Computed values

Compound  Space group  Case  Theory  Remark  Bulk modulus [GPa]
monoclinic Ni$_8$Pt$_4$Co  No. 12  -  EAM (force field)  -  205
triclinic C$_4$H$_6$Cl$_{10}$Sn$_4$  No. 2  -  PET-MAD-S 1.6+D3(BJ) (machine-learned potential)  -  8
cubic WHfAg$_2$O$_6$  No. 225  -  PET-OMat-S+D3(BJ) (machine-learned potential)  -  192
cubic Zn$_3$Np  No. 221  -  DFT-PBEsol  not the ground state  75
tetragonal TaCuF$_6$  No. 132  -  DFT-HSE06  -  35
TaNi2Al5  I4/mmm  -  DFT-PBEsol  -  150
Zr2CrAu  P4/mmm  on the lattice of Zr2MoAu  MACE-MPA-0 (machine-learned potential)  -  82
cubic Hg$_3$BeS$_4$  No. 215  -  PET-MAD-S 1.6 (machine-learned potential)  -  64